Calculated properties

SnGeSi₄N₈ (Pm) (-3% (001) biaxial strain, out-of-plane dimension fixed) was studied in PBE0@PBE, where its computed direct gap Eg,dir equals 4.966 eV. Within HSE06@PBE, Tl₄Ga₄SSe₇ (P3m1) is found to have a computed direct gap Eg,dir of 0.305 eV.